Relaxed structures from a DFT study of these cases:
- a 2-atom Nb cluster on bare TiC(100)
- a single Nb adatom on bare TiC(100)
- a 3-atom Nb cluster on bare TiC(100)
- a 4-atom Nb cluster on bare TiC(100)
- a 5-atom Nb cluster on bare TiC(100)
- a 6-atom Nb cluster on bare TiC(100)

They can include metastable forms and reference structures, such as a clean host or a free molecule. Learned potentials proposed many of the starting structures, and made any amorphous part.

A slab (C52NbTi52), relaxed in r2SCAN+rVV10 with the first 52 atoms held:
105
Lattice="11.0156 0 0 0 11.0156 0 0 0 25" pbc="T T F"
C 0 0 2
Ti 2.118 0.424 2
C 4.237 0.847 2
Ti 6.355 1.271 2
C 8.474 1.695 2
Ti 10.592 2.118 2
C 1.695 2.542 2
Ti 3.813 2.966 2
C 5.932 3.389 2
Ti 8.05 3.813 2
C 10.168 4.237 2
Ti 1.271 4.66 2
C 3.389 5.084 2
Ti 5.508 5.508 2
C 7.626 5.932 2
Ti 9.745 6.355 2
C 0.847 6.779 2
Ti 2.966 7.202 2
C 5.084 7.626 2
Ti 7.202 8.05 2
C 9.321 8.474 2
Ti 0.424 8.897 2
C 2.542 9.321 2
Ti 4.66 9.745 2
C 6.779 10.168 2
Ti 8.897 10.592 2
Ti 0 0 4.16
C 2.118 0.424 4.16
Ti 4.237 0.847 4.16
C 6.355 1.271 4.16
Ti 8.474 1.695 4.16
C 10.592 2.118 4.16
Ti 1.695 2.542 4.16
C 3.813 2.966 4.16
Ti 5.932 3.389 4.16
C 8.05 3.813 4.16
Ti 10.168 4.237 4.16
C 1.271 4.66 4.16
Ti 3.389 5.084 4.16
C 5.508 5.508 4.16
Ti 7.626 5.932 4.16
C 9.745 6.355 4.16
Ti 0.847 6.779 4.16
C 2.966 7.202 4.16
Ti 5.084 7.626 4.16
C 7.202 8.05 4.16
Ti 9.321 8.474 4.16
C 0.424 8.897 4.16
Ti 2.542 9.321 4.16
C 4.66 9.745 4.16
Ti 6.779 10.168 4.16
C 8.897 10.592 4.16
Ti 2.107 0.412 6.281
C 4.222 0.84 6.348
Ti 6.349 1.276 6.289
C 8.457 1.704 6.312
Ti 10.583 2.143 6.284
Ti 3.803 2.951 6.311
C 5.926 3.388 6.318
Ti 8.044 3.821 6.289
C 10.169 4.242 6.321
Ti 1.271 4.66 6.295
C 3.388 5.078 6.321
Ti 5.514 5.5 6.289
C 7.632 5.933 6.318
Ti 9.755 6.37 6.311
Ti 2.974 7.178 6.284
C 5.101 7.617 6.312
Ti 7.208 8.045 6.289
C 9.336 8.481 6.348
Ti 0.435 8.909 6.281
C 2.536 9.323 6.311
Ti 4.679 9.744 6.282
C 6.779 10.168 6.315
Ti 8.878 10.592 6.282
C 0.006 11.013 6.311
C 1.691 2.533 6.35
C 0.851 6.788 6.35
Ti 10.843 0.123 8.363
Ti 4.272 0.842 8.433
Ti 8.42 1.733 8.383
Ti 1.671 2.583 8.438
Ti 5.923 3.396 8.393
Ti 10.151 4.253 8.395
Ti 3.407 5.068 8.395
Ti 7.635 5.925 8.393
Ti 0.871 6.738 8.438
Ti 5.138 7.588 8.383
Ti 9.286 8.479 8.433
Ti 2.715 9.198 8.363
Ti 6.779 10.168 8.394
C 6.326 1.27 8.507
C 10.552 2.157 8.495
C 3.804 2.953 8.509
C 8.041 3.826 8.499
C 1.271 4.66 8.523
C 5.517 5.495 8.499
C 9.754 6.367 8.509
C 3.005 7.164 8.495
C 7.231 8.051 8.507
C 4.703 9.72 8.496
C 8.854 10.617 8.496
C 2.068 0.358 8.837
C 0.474 8.963 8.837
Nb 1.272 10.168 10.232

A slab (C52NbTi52), relaxed in RPBE with the first 52 atoms held:
105
Lattice="11.0156 0 0 0 11.0156 0 0 0 25" pbc="T T F"
C 0 0 2
Ti 2.118 0.424 2
C 4.237 0.847 2
Ti 6.355 1.271 2
C 8.474 1.695 2
Ti 10.592 2.118 2
C 1.695 2.542 2
Ti 3.813 2.966 2
C 5.932 3.389 2
Ti 8.05 3.813 2
C 10.168 4.237 2
Ti 1.271 4.66 2
C 3.389 5.084 2
Ti 5.508 5.508 2
C 7.626 5.932 2
Ti 9.745 6.355 2
C 0.847 6.779 2
Ti 2.966 7.202 2
C 5.084 7.626 2
Ti 7.202 8.05 2
C 9.321 8.474 2
Ti 0.424 8.897 2
C 2.542 9.321 2
Ti 4.66 9.745 2
C 6.779 10.168 2
Ti 8.897 10.592 2
Ti 0 0 4.16
C 2.118 0.424 4.16
Ti 4.237 0.847 4.16
C 6.355 1.271 4.16
Ti 8.474 1.695 4.16
C 10.592 2.118 4.16
Ti 1.695 2.542 4.16
C 3.813 2.966 4.16
Ti 5.932 3.389 4.16
C 8.05 3.813 4.16
Ti 10.168 4.237 4.16
C 1.271 4.66 4.16
Ti 3.389 5.084 4.16
C 5.508 5.508 4.16
Ti 7.626 5.932 4.16
C 9.745 6.355 4.16
Ti 0.847 6.779 4.16
C 2.966 7.202 4.16
Ti 5.084 7.626 4.16
C 7.202 8.05 4.16
Ti 9.321 8.474 4.16
C 0.424 8.897 4.16
Ti 2.542 9.321 4.16
C 4.66 9.745 4.16
Ti 6.779 10.168 4.16
C 8.897 10.592 4.16
Ti 2.108 0.413 6.302
Ti 6.349 1.275 6.316
C 8.458 1.703 6.338
Ti 10.584 2.14 6.31
Ti 3.804 2.952 6.337
C 5.926 3.388 6.345
Ti 8.045 3.821 6.315
C 10.169 4.242 6.349
Ti 1.271 4.66 6.324
C 3.389 5.079 6.349
Ti 5.513 5.5 6.315
C 7.631 5.934 6.345
Ti 9.754 6.369 6.338
Ti 2.974 7.181 6.31
C 5.1 7.618 6.338
Ti 7.209 8.046 6.316
Ti 0.434 8.908 6.302
C 2.535 9.323 6.341
Ti 4.676 9.744 6.309
C 6.779 10.168 6.342
Ti 8.881 10.593 6.309
C 0.006 11.013 6.341
C 4.222 0.84 6.377
C 1.691 2.533 6.379
C 0.851 6.788 6.379
C 9.336 8.481 6.377
Ti 10.857 0.113 8.422
Ti 8.423 1.73 8.435
Ti 5.923 3.394 8.445
Ti 10.152 4.253 8.449
Ti 3.406 5.068 8.449
Ti 7.635 5.927 8.445
Ti 5.135 7.591 8.435
Ti 2.701 9.208 8.422
Ti 6.779 10.168 8.447
Ti 4.27 0.841 8.489
Ti 1.671 2.581 8.494
Ti 0.87 6.74 8.494
Ti 9.288 8.48 8.489
C 6.327 1.27 8.581
C 10.553 2.155 8.566
C 3.805 2.955 8.579
C 8.041 3.826 8.571
C 1.271 4.661 8.598
C 5.516 5.495 8.571
C 9.752 6.366 8.579
C 3.005 7.166 8.566
C 7.23 8.052 8.581
C 4.701 9.72 8.566
C 8.857 10.617 8.566
C 2.07 0.36 8.946
C 0.472 8.961 8.946
Nb 1.271 10.168 10.344

A slab (C52NbTi52), relaxed in PBEsol with the first 52 atoms held:
105
Lattice="11.0156 0 0 0 11.0156 0 0 0 25" pbc="T T F"
C 0 0 2
Ti 2.118 0.424 2
C 4.237 0.847 2
Ti 6.355 1.271 2
C 8.474 1.695 2
Ti 10.592 2.118 2
C 1.695 2.542 2
Ti 3.813 2.966 2
C 5.932 3.389 2
Ti 8.05 3.813 2
C 10.168 4.237 2
Ti 1.271 4.66 2
C 3.389 5.084 2
Ti 5.508 5.508 2
C 7.626 5.932 2
Ti 9.745 6.355 2
C 0.847 6.779 2
Ti 2.966 7.202 2
C 5.084 7.626 2
Ti 7.202 8.05 2
C 9.321 8.474 2
Ti 0.424 8.897 2
C 2.542 9.321 2
Ti 4.66 9.745 2
C 6.779 10.168 2
Ti 8.897 10.592 2
Ti 0 0 4.16
C 2.118 0.424 4.16
Ti 4.237 0.847 4.16
C 6.355 1.271 4.16
Ti 8.474 1.695 4.16
C 10.592 2.118 4.16
Ti 1.695 2.542 4.16
C 3.813 2.966 4.16
Ti 5.932 3.389 4.16
C 8.05 3.813 4.16
Ti 10.168 4.237 4.16
C 1.271 4.66 4.16
Ti 3.389 5.084 4.16
C 5.508 5.508 4.16
Ti 7.626 5.932 4.16
C 9.745 6.355 4.16
Ti 0.847 6.779 4.16
C 2.966 7.202 4.16
Ti 5.084 7.626 4.16
C 7.202 8.05 4.16
Ti 9.321 8.474 4.16
C 0.424 8.897 4.16
Ti 2.542 9.321 4.16
C 4.66 9.745 4.16
Ti 6.779 10.168 4.16
C 8.897 10.592 4.16
C 0.004 0 6.282
Ti 2.107 0.411 6.272
C 4.224 0.84 6.321
Ti 6.35 1.275 6.269
C 8.458 1.704 6.287
Ti 10.582 2.144 6.262
C 1.69 2.534 6.322
Ti 3.804 2.951 6.288
C 5.926 3.387 6.292
Ti 8.044 3.822 6.269
C 10.168 4.244 6.295
Ti 1.271 4.66 6.274
C 3.389 5.077 6.295
Ti 5.514 5.499 6.269
C 7.632 5.934 6.292
Ti 9.754 6.37 6.288
C 0.852 6.787 6.322
Ti 2.976 7.176 6.262
C 5.1 7.617 6.287
Ti 7.208 8.046 6.269
C 9.334 8.481 6.321
Ti 0.435 8.91 6.272
C 2.538 9.321 6.282
Ti 4.681 9.743 6.261
C 6.779 10.168 6.29
Ti 8.877 10.594 6.261
Ti 10.845 0.122 8.316
Ti 8.422 1.732 8.34
Ti 7.634 5.928 8.35
Ti 5.135 7.589 8.34
Ti 2.713 9.199 8.316
Ti 4.271 0.838 8.386
Ti 1.669 2.581 8.39
Ti 5.923 3.393 8.35
Ti 10.152 4.256 8.353
Ti 3.405 5.064 8.353
Ti 0.873 6.74 8.39
Ti 9.287 8.483 8.386
Ti 6.779 10.168 8.352
C 6.327 1.27 8.468
C 10.55 2.161 8.458
C 3.804 2.953 8.472
C 8.04 3.827 8.46
C 1.271 4.66 8.48
C 5.517 5.494 8.46
C 9.753 6.368 8.472
C 3.007 7.16 8.458
C 7.23 8.051 8.468
C 4.707 9.719 8.459
C 8.851 10.617 8.459
C 2.067 0.354 8.767
C 0.476 8.966 8.768
Nb 1.272 10.168 10.16

A slab (C52Nb2Ti52), relaxed in r2SCAN+rVV10 with the first 52 atoms held:
106
Lattice="11.0156 0 0 0 11.0156 0 0 0 25" pbc="T T F"
C 0 0 2
Ti 2.118 0.424 2
C 4.237 0.847 2
Ti 6.355 1.271 2
C 8.474 1.695 2
Ti 10.592 2.118 2
C 1.695 2.542 2
Ti 3.813 2.966 2
C 5.932 3.389 2
Ti 8.05 3.813 2
C 10.168 4.237 2
Ti 1.271 4.66 2
C 3.389 5.084 2
Ti 5.508 5.508 2
C 7.626 5.932 2
Ti 9.745 6.355 2
C 0.847 6.779 2
Ti 2.966 7.202 2
C 5.084 7.626 2
Ti 7.202 8.05 2
C 9.321 8.474 2
Ti 0.424 8.897 2
C 2.542 9.321 2
Ti 4.66 9.745 2
C 6.779 10.168 2
Ti 8.897 10.592 2
Ti 0 0 4.16
C 2.118 0.424 4.16
Ti 4.237 0.847 4.16
C 6.355 1.271 4.16
Ti 8.474 1.695 4.16
C 10.592 2.118 4.16
Ti 1.695 2.542 4.16
C 3.813 2.966 4.16
Ti 5.932 3.389 4.16
C 8.05 3.813 4.16
Ti 10.168 4.237 4.16
C 1.271 4.66 4.16
Ti 3.389 5.084 4.16
C 5.508 5.508 4.16
Ti 7.626 5.932 4.16
C 9.745 6.355 4.16
Ti 0.847 6.779 4.16
C 2.966 7.202 4.16
Ti 5.084 7.626 4.16
C 7.202 8.05 4.16
Ti 9.321 8.474 4.16
C 0.424 8.897 4.16
Ti 2.542 9.321 4.16
C 4.66 9.745 4.16
Ti 6.779 10.168 4.16
C 8.897 10.592 4.16
Ti 9.748 6.359 6.223
C 0.005 0.005 6.336
Ti 2.115 0.416 6.303
C 4.234 0.842 6.322
Ti 6.345 1.274 6.286
C 8.473 1.703 6.316
Ti 10.597 2.122 6.289
C 1.694 2.541 6.323
Ti 3.813 2.958 6.287
C 5.928 3.383 6.316
Ti 8.057 3.81 6.295
Ti 1.269 4.648 6.295
C 3.399 5.08 6.321
Ti 5.498 5.501 6.287
C 7.643 5.94 6.337
C 0.834 6.778 6.339
Ti 2.978 7.203 6.293
C 5.093 7.624 6.348
Ti 7.199 8.046 6.282
C 9.324 8.471 6.292
Ti 0.429 8.895 6.28
Ti 4.665 9.741 6.306
C 6.768 10.165 6.336
Ti 8.889 10.631 6.267
C 10.168 4.253 6.356
C 2.531 9.313 6.351
Ti 9.277 8.689 8.309
Ti 0.001 0.064 8.418
Ti 4.224 0.846 8.394
Ti 8.457 1.711 8.384
Ti 1.715 2.535 8.393
Ti 5.917 3.361 8.386
Ti 3.416 5.053 8.388
Ti 7.57 5.826 8.387
Ti 0.954 6.692 8.394
Ti 5.068 7.61 8.43
Ti 2.563 9.321 8.427
Ti 6.747 10.224 8.415
C 2.115 0.421 8.514
C 6.35 1.266 8.509
C 10.59 2.137 8.527
C 3.812 2.954 8.504
C 8.041 3.8 8.494
Ti 10.184 4.175 8.455
C 1.293 4.644 8.501
C 5.527 5.491 8.508
C 2.979 7.181 8.518
C 4.643 9.736 8.522
C 8.882 10.659 8.463
C 7.271 8.067 8.723
C 0.348 8.888 8.734
C 9.739 6.382 9.176
Nb 8.34 7.365 10.454
Nb 10.679 7.815 10.454

A slab (C52Nb2Ti52, net moment 0.4 μB), relaxed in r2SCAN+rVV10 with the first 52 atoms held:
106
Lattice="11.0156 0 0 0 11.0156 0 0 0 25" pbc="T T F"
C 0 0 2
Ti 2.118 0.424 2
C 4.237 0.847 2
Ti 6.355 1.271 2
C 8.474 1.695 2
Ti 10.592 2.118 2
C 1.695 2.542 2
Ti 3.813 2.966 2
C 5.932 3.389 2
Ti 8.05 3.813 2
C 10.168 4.237 2
Ti 1.271 4.66 2
C 3.389 5.084 2
Ti 5.508 5.508 2
C 7.626 5.932 2
Ti 9.745 6.355 2
C 0.847 6.779 2
Ti 2.966 7.202 2
C 5.084 7.626 2
Ti 7.202 8.05 2
C 9.321 8.474 2
Ti 0.424 8.897 2
C 2.542 9.321 2
Ti 4.66 9.745 2
C 6.779 10.168 2
Ti 8.897 10.592 2
Ti 0 0 4.16
C 2.118 0.424 4.16
Ti 4.237 0.847 4.16
C 6.355 1.271 4.16
Ti 8.474 1.695 4.16
C 10.592 2.118 4.16
Ti 1.695 2.542 4.16
C 3.813 2.966 4.16
Ti 5.932 3.389 4.16
C 8.05 3.813 4.16
Ti 10.168 4.237 4.16
C 1.271 4.66 4.16
Ti 3.389 5.084 4.16
C 5.508 5.508 4.16
Ti 7.626 5.932 4.16
C 9.745 6.355 4.16
Ti 0.847 6.779 4.16
C 2.966 7.202 4.16
Ti 5.084 7.626 4.16
C 7.202 8.05 4.16
Ti 9.321 8.474 4.16
C 0.424 8.897 4.16
Ti 2.542 9.321 4.16
C 4.66 9.745 4.16
Ti 6.779 10.168 4.16
C 8.897 10.592 4.16
C 0 0 6.231
Ti 2.121 0.419 6.266
C 4.226 0.844 6.346
Ti 6.333 1.274 6.277
C 8.469 1.697 6.315
Ti 10.584 2.125 6.269
Ti 3.802 2.96 6.303
C 5.915 3.394 6.316
Ti 8.041 3.84 6.278
Ti 1.264 4.65 6.307
C 3.385 5.079 6.325
Ti 5.508 5.508 6.284
C 7.63 5.936 6.325
Ti 9.752 6.366 6.307
Ti 2.975 7.176 6.278
C 5.101 7.622 6.316
Ti 7.214 8.056 6.303
Ti 0.432 8.891 6.269
C 2.547 9.319 6.315
Ti 4.682 9.742 6.277
C 6.79 10.172 6.346
Ti 8.895 10.597 6.266
C 1.679 2.53 6.379
C 10.166 4.235 6.354
C 0.85 6.78 6.354
C 9.337 8.486 6.379
Ti 0 0 8.237
Ti 8.316 1.8 8.338
Ti 2.699 9.215 8.338
Ti 4.262 0.845 8.427
Ti 5.89 3.418 8.385
Ti 10.136 4.278 8.433
Ti 3.401 5.082 8.394
Ti 7.614 5.934 8.394
Ti 0.879 6.738 8.433
Ti 5.126 7.597 8.385
Ti 6.754 10.17 8.427
C 6.307 1.289 8.503
Ti 1.711 2.578 8.478
C 3.777 2.955 8.519
C 8.011 3.839 8.498
C 1.265 4.652 8.53
C 5.508 5.508 8.504
C 9.751 6.363 8.53
C 3.005 7.176 8.498
C 7.239 8.06 8.519
Ti 9.304 8.438 8.478
C 4.708 9.726 8.503
C 2.106 0.334 8.816
C 10.513 2.08 8.81
C 0.503 8.936 8.809
C 8.91 10.681 8.815
Nb 9.836 0.797 10.274
Nb 1.179 10.219 10.274

A slab (C52Nb2Ti52), relaxed in RPBE with the first 52 atoms held:
106
Lattice="11.0156 0 0 0 11.0156 0 0 0 25" pbc="T T F"
C 0 0 2
Ti 2.118 0.424 2
C 4.237 0.847 2
Ti 6.355 1.271 2
C 8.474 1.695 2
Ti 10.592 2.118 2
C 1.695 2.542 2
Ti 3.813 2.966 2
C 5.932 3.389 2
Ti 8.05 3.813 2
C 10.168 4.237 2
Ti 1.271 4.66 2
C 3.389 5.084 2
Ti 5.508 5.508 2
C 7.626 5.932 2
Ti 9.745 6.355 2
C 0.847 6.779 2
Ti 2.966 7.202 2
C 5.084 7.626 2
Ti 7.202 8.05 2
C 9.321 8.474 2
Ti 0.424 8.897 2
C 2.542 9.321 2
Ti 4.66 9.745 2
C 6.779 10.168 2
Ti 8.897 10.592 2
Ti 0 0 4.16
C 2.118 0.424 4.16
Ti 4.237 0.847 4.16
C 6.355 1.271 4.16
Ti 8.474 1.695 4.16
C 10.592 2.118 4.16
Ti 1.695 2.542 4.16
C 3.813 2.966 4.16
Ti 5.932 3.389 4.16
C 8.05 3.813 4.16
Ti 10.168 4.237 4.16
C 1.271 4.66 4.16
Ti 3.389 5.084 4.16
C 5.508 5.508 4.16
Ti 7.626 5.932 4.16
C 9.745 6.355 4.16
Ti 0.847 6.779 4.16
C 2.966 7.202 4.16
Ti 5.084 7.626 4.16
C 7.202 8.05 4.16
Ti 9.321 8.474 4.16
C 0.424 8.897 4.16
Ti 2.542 9.321 4.16
C 4.66 9.745 4.16
Ti 6.779 10.168 4.16
C 8.897 10.592 4.16
Ti 9.748 6.359 6.238
Ti 2.115 0.416 6.331
C 4.234 0.842 6.349
Ti 6.346 1.273 6.313
C 8.473 1.702 6.343
Ti 10.596 2.122 6.317
Ti 3.812 2.959 6.314
C 5.929 3.384 6.344
Ti 8.057 3.812 6.325
Ti 1.268 4.652 6.326
C 3.397 5.081 6.349
Ti 5.501 5.503 6.316
Ti 2.975 7.203 6.323
Ti 7.199 8.045 6.306
C 9.324 8.471 6.324
Ti 0.429 8.895 6.303
Ti 4.665 9.74 6.333
Ti 8.89 10.623 6.297
C 0.004 0.003 6.364
C 1.694 2.541 6.351
C 10.168 4.253 6.384
C 7.643 5.942 6.369
C 0.833 6.779 6.372
C 5.092 7.624 6.376
C 2.532 9.313 6.38
C 6.769 10.164 6.364
Ti 4.226 0.846 8.447
Ti 8.458 1.71 8.436
Ti 1.714 2.535 8.446
Ti 5.919 3.364 8.439
Ti 3.414 5.055 8.441
Ti 9.283 8.666 8.37
Ti 0 0.06 8.472
Ti 10.184 4.177 8.511
Ti 7.58 5.836 8.455
Ti 0.941 6.697 8.463
Ti 5.069 7.61 8.486
Ti 2.561 9.32 8.484
Ti 6.75 10.22 8.47
C 8.883 10.652 8.529
C 2.115 0.422 8.584
C 6.35 1.266 8.579
C 10.589 2.136 8.598
C 3.812 2.954 8.575
C 8.044 3.801 8.564
C 1.29 4.644 8.571
C 5.529 5.491 8.578
C 2.976 7.181 8.59
C 4.643 9.738 8.594
C 7.26 8.066 8.812
C 0.354 8.89 8.825
C 9.732 6.391 9.336
Nb 8.32 7.415 10.576
Nb 10.684 7.854 10.577

A slab (C52Nb2Ti52), relaxed in PBEsol with the first 52 atoms held:
106
Lattice="11.0156 0 0 0 11.0156 0 0 0 25" pbc="T T F"
C 0 0 2
Ti 2.118 0.424 2
C 4.237 0.847 2
Ti 6.355 1.271 2
C 8.474 1.695 2
Ti 10.592 2.118 2
C 1.695 2.542 2
Ti 3.813 2.966 2
C 5.932 3.389 2
Ti 8.05 3.813 2
C 10.168 4.237 2
Ti 1.271 4.66 2
C 3.389 5.084 2
Ti 5.508 5.508 2
C 7.626 5.932 2
Ti 9.745 6.355 2
C 0.847 6.779 2
Ti 2.966 7.202 2
C 5.084 7.626 2
Ti 7.202 8.05 2
C 9.321 8.474 2
Ti 0.424 8.897 2
C 2.542 9.321 2
Ti 4.66 9.745 2
C 6.779 10.168 2
Ti 8.897 10.592 2
Ti 0 0 4.16
C 2.118 0.424 4.16
Ti 4.237 0.847 4.16
C 6.355 1.271 4.16
Ti 8.474 1.695 4.16
C 10.592 2.118 4.16
Ti 1.695 2.542 4.16
C 3.813 2.966 4.16
Ti 5.932 3.389 4.16
C 8.05 3.813 4.16
Ti 10.168 4.237 4.16
C 1.271 4.66 4.16
Ti 3.389 5.084 4.16
C 5.508 5.508 4.16
Ti 7.626 5.932 4.16
C 9.745 6.355 4.16
Ti 0.847 6.779 4.16
C 2.966 7.202 4.16
Ti 5.084 7.626 4.16
C 7.202 8.05 4.16
Ti 9.321 8.474 4.16
C 0.424 8.897 4.16
Ti 2.542 9.321 4.16
C 4.66 9.745 4.16
Ti 6.779 10.168 4.16
C 8.897 10.592 4.16
Ti 9.748 6.359 6.217
Ti 8.889 10.632 6.246
C 0.005 0.006 6.307
Ti 2.115 0.416 6.282
C 4.234 0.842 6.295
Ti 6.345 1.274 6.266
C 8.472 1.704 6.289
Ti 10.597 2.122 6.269
C 1.694 2.54 6.296
Ti 3.812 2.957 6.268
C 5.928 3.383 6.29
Ti 8.056 3.81 6.273
C 10.168 4.251 6.327
Ti 1.27 4.648 6.274
C 3.398 5.079 6.294
Ti 5.498 5.5 6.267
C 7.641 5.939 6.306
C 0.836 6.777 6.308
Ti 2.979 7.202 6.272
C 5.092 7.623 6.318
Ti 7.197 8.046 6.268
C 9.323 8.475 6.259
Ti 0.431 8.896 6.268
C 2.534 9.313 6.322
Ti 4.665 9.74 6.284
C 6.768 10.167 6.308
Ti 8.458 1.713 8.342
Ti 5.916 3.363 8.344
Ti 3.414 5.053 8.345
Ti 7.572 5.828 8.347
Ti 9.278 8.687 8.259
Ti -0.001 0.06 8.373
Ti 4.226 0.844 8.351
Ti 1.713 2.533 8.351
Ti 10.184 4.176 8.405
Ti 0.952 6.692 8.353
Ti 5.071 7.609 8.385
Ti 2.563 9.317 8.383
Ti 6.751 10.222 8.371
C 8.88 10.664 8.427
C 2.116 0.421 8.475
C 6.349 1.267 8.468
C 10.59 2.136 8.482
C 3.811 2.952 8.464
C 8.041 3.797 8.457
C 1.294 4.639 8.463
C 5.523 5.487 8.466
C 2.983 7.18 8.476
C 4.644 9.738 8.482
C 7.266 8.068 8.663
C 0.35 8.889 8.673
C 9.732 6.406 9.096
Nb 8.34 7.377 10.379
Nb 10.678 7.816 10.378

A slab (C52Nb3Ti52, net moment 0.1 μB), relaxed in r2SCAN+rVV10 with the first 52 atoms held:
107
Lattice="11.0156 0 0 0 11.0156 0 0 0 25" pbc="T T F"
C 0 0 2
Ti 2.118 0.424 2
C 4.237 0.847 2
Ti 6.355 1.271 2
C 8.474 1.695 2
Ti 10.592 2.118 2
C 1.695 2.542 2
Ti 3.813 2.966 2
C 5.932 3.389 2
Ti 8.05 3.813 2
C 10.168 4.237 2
Ti 1.271 4.66 2
C 3.389 5.084 2
Ti 5.508 5.508 2
C 7.626 5.932 2
Ti 9.745 6.355 2
C 0.847 6.779 2
Ti 2.966 7.202 2
C 5.084 7.626 2
Ti 7.202 8.05 2
C 9.321 8.474 2
Ti 0.424 8.897 2
C 2.542 9.321 2
Ti 4.66 9.745 2
C 6.779 10.168 2
Ti 8.897 10.592 2
Ti 0 0 4.16
C 2.118 0.424 4.16
Ti 4.237 0.847 4.16
C 6.355 1.271 4.16
Ti 8.474 1.695 4.16
C 10.592 2.118 4.16
Ti 1.695 2.542 4.16
C 3.813 2.966 4.16
Ti 5.932 3.389 4.16
C 8.05 3.813 4.16
Ti 10.168 4.237 4.16
C 1.271 4.66 4.16
Ti 3.389 5.084 4.16
C 5.508 5.508 4.16
Ti 7.626 5.932 4.16
C 9.745 6.355 4.16
Ti 0.847 6.779 4.16
C 2.966 7.202 4.16
Ti 5.084 7.626 4.16
C 7.202 8.05 4.16
Ti 9.321 8.474 4.16
C 0.424 8.897 4.16
Ti 2.542 9.321 4.16
C 4.66 9.745 4.16
Ti 6.779 10.168 4.16
C 8.897 10.592 4.16
Ti 0.424 8.894 6.215
Ti 8.894 10.587 6.214
Ti 2.133 0.423 6.282
C 4.231 0.844 6.338
Ti 6.351 1.266 6.297
C 8.475 1.68 6.342
Ti 10.583 2.131 6.281
Ti 3.813 2.967 6.293
C 5.924 3.389 6.32
Ti 8.042 3.824 6.285
C 10.166 4.237 6.341
Ti 1.27 4.658 6.296
C 3.388 5.085 6.323
Ti 5.507 5.507 6.284
C 7.627 5.928 6.326
Ti 9.754 6.354 6.298
Ti 2.966 7.195 6.296
C 5.093 7.624 6.323
Ti 7.199 8.054 6.295
C 9.336 8.494 6.344
C 2.535 9.317 6.342
Ti 4.668 9.742 6.286
C 11.008 11.005 6.265
C 1.688 2.545 6.355
C 0.845 6.792 6.362
C 6.79 10.168 6.361
Ti 0.042 0.052 8.272
Ti 4.253 0.858 8.409
Ti 8.357 1.758 8.403
Ti 1.721 2.591 8.429
Ti 5.899 3.402 8.388
Ti 10.141 4.262 8.415
Ti 3.403 5.081 8.39
Ti 7.603 5.91 8.389
Ti 5.104 7.59 8.391
Ti 9.256 8.378 8.409
Ti 2.648 9.241 8.404
C 6.332 1.275 8.514
C 3.81 2.974 8.511
C 8.033 3.811 8.513
C 1.272 4.694 8.526
C 5.51 5.511 8.508
C 9.745 6.357 8.53
Ti 0.875 6.714 8.451
C 2.983 7.195 8.509
C 7.217 8.051 8.521
C 4.696 9.736 8.528
Ti 6.716 10.154 8.45
C 2.135 0.427 8.66
C 10.587 2.136 8.671
C 0.5 9.056 9.181
C 9.031 10.708 9.197
Nb 10.154 1.091 10.44
Nb 1.344 10.643 10.447
Nb 10.014 9.458 10.591

A slab (C52Nb3Ti52, net moment 0.5 μB), relaxed in r2SCAN+rVV10 with the first 52 atoms held:
107
Lattice="11.0156 0 0 0 11.0156 0 0 0 25" pbc="T T F"
C 0 0 2
Ti 2.118 0.424 2
C 4.237 0.847 2
Ti 6.355 1.271 2
C 8.474 1.695 2
Ti 10.592 2.118 2
C 1.695 2.542 2
Ti 3.813 2.966 2
C 5.932 3.389 2
Ti 8.05 3.813 2
C 10.168 4.237 2
Ti 1.271 4.66 2
C 3.389 5.084 2
Ti 5.508 5.508 2
C 7.626 5.932 2
Ti 9.745 6.355 2
C 0.847 6.779 2
Ti 2.966 7.202 2
C 5.084 7.626 2
Ti 7.202 8.05 2
C 9.321 8.474 2
Ti 0.424 8.897 2
C 2.542 9.321 2
Ti 4.66 9.745 2
C 6.779 10.168 2
Ti 8.897 10.592 2
Ti 0 0 4.16
C 2.118 0.424 4.16
Ti 4.237 0.847 4.16
C 6.355 1.271 4.16
Ti 8.474 1.695 4.16
C 10.592 2.118 4.16
Ti 1.695 2.542 4.16
C 3.813 2.966 4.16
Ti 5.932 3.389 4.16
C 8.05 3.813 4.16
Ti 10.168 4.237 4.16
C 1.271 4.66 4.16
Ti 3.389 5.084 4.16
C 5.508 5.508 4.16
Ti 7.626 5.932 4.16
C 9.745 6.355 4.16
Ti 0.847 6.779 4.16
C 2.966 7.202 4.16
Ti 5.084 7.626 4.16
C 7.202 8.05 4.16
Ti 9.321 8.474 4.16
C 0.424 8.897 4.16
Ti 2.542 9.321 4.16
C 4.66 9.745 4.16
Ti 6.779 10.168 4.16
C 8.897 10.592 4.16
Ti 1.266 4.658 6.189
Ti 2.113 0.422 6.289
C 4.235 0.849 6.337
Ti 6.359 1.271 6.291
C 8.476 1.692 6.324
Ti 10.593 2.126 6.303
C 1.687 2.554 6.346
Ti 3.812 2.964 6.303
C 5.943 3.384 6.339
Ti 8.046 3.806 6.289
C 3.389 5.083 6.267
Ti 5.525 5.511 6.287
C 7.627 5.934 6.335
Ti 9.755 6.346 6.301
C 0.848 6.762 6.348
Ti 2.962 7.207 6.303
C 5.086 7.638 6.34
Ti 7.205 8.056 6.29
C 9.318 8.474 6.324
Ti 0.416 8.902 6.288
C 2.538 9.323 6.338
Ti 4.664 9.743 6.29
C 6.779 10.171 6.322
Ti 8.897 10.592 6.286
C 11.013 11.011 6.326
C 10.179 4.237 6.354
Ti 3.484 5.101 8.267
Ti 4.252 0.813 8.394
Ti 8.475 1.662 8.391
Ti 1.647 2.444 8.428
Ti 5.984 3.341 8.43
Ti 10.059 4.206 8.448
Ti 7.655 5.959 8.392
Ti 0.766 6.852 8.43
Ti 5.114 7.693 8.424
Ti 9.298 8.489 8.391
Ti 2.53 9.362 8.398
Ti 6.787 10.18 8.391
Ti 10.99 10.998 8.393
C 2.103 0.433 8.516
C 6.365 1.268 8.509
C 10.596 2.131 8.529
C 8.082 3.811 8.522
C 9.749 6.339 8.529
C 7.208 8.059 8.511
C 0.415 8.877 8.52
C 4.66 9.758 8.509
C 8.9 10.594 8.508
C 3.797 2.953 8.58
C 5.525 5.512 8.588
C 2.946 7.21 8.587
C 1.779 4.765 9.777
Nb 3.317 3.582 10.489
Nb 2.74 6.441 10.487
Nb 5.076 5.412 10.611
